DFT results

half-Heusler YPdSb in F-43m was studied in PBEsol on HSE06 bands with spin–orbit coupling, where its directionally averaged electron mobility at 300 K equals 117.6 cm2/V·s, its electron mobility μ_n (avg. in strained plane, T = 300 K) equals 117.6 cm2/V·s, its μ_n (300 K, normal to strain plane) equals 117.6 cm2/V·s, its orientation-averaged mobility of holes at 300 K equals 1269 cm2/V·s, its average hole mobility in the strained plane at 300 K equals 1269 cm2/V·s and its component of the hole mobility tensor normal to the strained plane at 300 K equals 1269 cm2/V·s.
Within PBEsol on HSE06 bands with spin–orbit coupling, zinc-blende AlAs in F-43m is found to have a directionally averaged electron mobility at 300 K of 476.9 cm2/V·s and an orientation-averaged mobility of holes at 300 K of 195.2 cm2/V·s. As measured, AlAs (F-43m) has an electron mobility of 280 cm²/(V s) (zincblende, 300 K) and a hole mobility of 105 cm²/(V s) (zincblende).
ordered Na0.5Li1.5Te in P-4m2, No. 115 was studied in PBEsol on HSE06 bands with spin–orbit coupling, where its directionally averaged electron mobility at 300 K equals 61.43 cm2/V·s, its μ_e,ab (300 K) equals 63.92 cm2/V·s and its c-axis component of the electron mobility tensor at 300 K equals 56.45 cm2/V·s.
Within PBEsol on HSE06 bands with spin–orbit coupling, BeO in F-43m, No. 216 (+2% (110) biaxial strain) is found to have a directionally averaged electron mobility at 300 K of 698.2 cm2/V·s, an electron mobility μ_n (avg. in strained plane, T = 300 K) of 715.5 cm2/V·s and a μ_n (300 K, normal to strain plane) of 663.5 cm2/V·s.
Within PBEsol on HSE06 bands with spin–orbit coupling, B3 BeSe (+1.2% (111) biaxial strain) is found to have a directionally averaged electron mobility at 300 K of 412.5 cm2/V·s, an electron mobility μ_n (avg. in strained plane, T = 300 K) of 414.3 cm2/V·s, a μ_n (300 K, normal to strain plane) of 408.9 cm2/V·s, an orientation-averaged mobility of holes at 300 K of 265.5 cm2/V·s, an average hole mobility in the strained plane at 300 K of 163.8 cm2/V·s and a component of the hole mobility tensor normal to the strained plane at 300 K of 468.9 cm2/V·s.
ordered Mg0.5Zn0.5O in P3m1, No. 156 was studied in PBEsol on HSE06 bands with spin–orbit coupling, where its directionally averaged electron mobility at 300 K equals 182.2 cm2/V·s, its μ_e,ab (300 K) equals 208.6 cm2/V·s, its c-axis component of the electron mobility tensor at 300 K equals 129.5 cm2/V·s, its electron mobility μ_n (avg. in strained plane, T = 300 K) equals 208.6 cm2/V·s and its μ_n (300 K, normal to strain plane) equals 129.5 cm2/V·s.
Within PBEsol on HSE06 bands with spin–orbit coupling, Mg2ZnO3 in Immm, No. 71 (uniaxial [001] strain of +1.6%) is found to have a directionally averaged electron mobility at 300 K of 227.8 cm2/V·s, a μ_n (∥ stress, 300 K) of 234.6 cm2/V·s and a mean electron mobility transverse to the applied stress at 300 K of 224.4 cm2/V·s.
Within PBEsol on HSE06 bands with spin–orbit coupling, wurtzite AlN is found to have a directionally averaged electron mobility at 300 K of 855.7 cm2/V·s, a μ_e,ab (300 K) of 989.9 cm2/V·s, a c-axis component of the electron mobility tensor at 300 K of 587.4 cm2/V·s, an orientation-averaged mobility of holes at 300 K of 72.48 cm2/V·s, a mobility of holes parallel to the basal plane at T = 300 K of 27.58 cm2/V·s and a hole mobility μ_h along [001] at 300 K of 162.3 cm2/V·s. When it is measured, the electron mobility is 426 cm²/(V s), the hole mobility is 14 cm²/(V s) (wurtzite, 300 K, intrinsic) and the hole mobility is 14 cm²/(V s) (wurtzite, highest value).
Within PBEsol on HSE06 bands with spin–orbit coupling, B3 BeS (-1% (111) biaxial strain) is found to have a directionally averaged electron mobility at 300 K of 566.2 cm2/V·s, an electron mobility μ_n (avg. in strained plane, T = 300 K) of 560.9 cm2/V·s, a μ_n (300 K, normal to strain plane) of 576.8 cm2/V·s, an orientation-averaged mobility of holes at 300 K of 176.2 cm2/V·s, an average hole mobility in the strained plane at 300 K of 221.5 cm2/V·s and a component of the hole mobility tensor normal to the strained plane at 300 K of 85.52 cm2/V·s.
Within PBEsol on HSE06 bands with spin–orbit coupling, CaSnTe2 in R-3m, No. 166 is found to have a directionally averaged electron mobility at 300 K of 148.4 cm2/V·s, a μ_e,ab (300 K) of 189.1 cm2/V·s, a c-axis component of the electron mobility tensor at 300 K of 67.19 cm2/V·s, an orientation-averaged mobility of holes at 300 K of 154.9 cm2/V·s, a mobility of holes parallel to the basal plane at T = 300 K of 163.5 cm2/V·s and a hole mobility μ_h along [001] at 300 K of 137.6 cm2/V·s.
Within PBEsol on HSE06 bands with spin–orbit coupling, ZnO in P42/mnm (+2.4% uniaxial strain along [001]) is found to have a directionally averaged electron mobility at 300 K of 360.8 cm2/V·s, a μ_n (∥ stress, 300 K) of 415.7 cm2/V·s and a mean electron mobility transverse to the applied stress at 300 K of 333.4 cm2/V·s. As measured, unstrained ZnO (wurtzite, P63mc) has an electron mobility of 200 cm²/(V s) (bulk).
SrMg2N2 in P-3m1, No. 164 (uniaxial [1-100] strain of -0.75%) was studied in PBEsol on HSE06 bands with spin–orbit coupling, where its directionally averaged electron mobility at 300 K equals 258.9 cm2/V·s, its μ_n (∥ stress, 300 K) equals 233.6 cm2/V·s and its mean electron mobility transverse to the applied stress at 300 K equals 271.5 cm2/V·s.
Within PBEsol on HSE06 bands with spin–orbit coupling, ordered Sc0.25Al0.75N in P3m1, No. 156 is found to have a directionally averaged electron mobility at 300 K of 42.89 cm2/V·s, a μ_e,ab (300 K) of 64.23 cm2/V·s, a c-axis component of the electron mobility tensor at 300 K of 0.203 cm2/V·s, an orientation-averaged mobility of holes at 300 K of 45.52 cm2/V·s, a mobility of holes parallel to the basal plane at T = 300 K of 45.88 cm2/V·s and a hole mobility μ_h along [001] at 300 K of 44.82 cm2/V·s.
Within PBEsol on HSE06 bands with spin–orbit coupling, GeSiC2 in P-4m2 (remark: doubtful) is found to have a directionally averaged electron mobility at 300 K of 1397 cm2/V·s, a μ_e,ab (300 K) of 1051 cm2/V·s, an electron mobility μ_n (avg. in strained plane, T = 300 K) of 1051 cm2/V·s, an orientation-averaged mobility of holes at 300 K of 399.1 cm2/V·s, a mobility of holes parallel to the basal plane at T = 300 K of 401.8 cm2/V·s and a hole mobility μ_h along [001] at 300 K of 393.7 cm2/V·s.
Within PBEsol on HSE06 bands with spin–orbit coupling, delafossite AgAlO2 in R-3m, No. 166 (-1% (0001) biaxial strain) is found to have a directionally averaged electron mobility at 300 K of 94.10 cm2/V·s, an electron mobility μ_n (avg. in strained plane, T = 300 K) of 54.38 cm2/V·s, a μ_n (300 K, normal to strain plane) of 173.5 cm2/V·s, an orientation-averaged mobility of holes at 300 K of 15.94 cm2/V·s, an average hole mobility in the strained plane at 300 K of 15.82 cm2/V·s and a component of the hole mobility tensor normal to the strained plane at 300 K of 16.17 cm2/V·s.
2H-MoTe2 in P63/mmc (-1.5% uniaxial strain along [0001]) was studied in PBEsol on HSE06 bands with spin–orbit coupling, where its directionally averaged electron mobility at 300 K equals 157.9 cm2/V·s, its μ_n (∥ stress, 300 K) equals 167.8 cm2/V·s, its mean electron mobility transverse to the applied stress at 300 K equals 153.0 cm2/V·s, its orientation-averaged mobility of holes at 300 K equals 88.28 cm2/V·s, its μ_p (∥ stress, 300 K) equals 50.63 cm2/V·s and its mean transverse hole mobility μ_h (⊥ loading axis, T = 300 K) equals 107.1 cm2/V·s.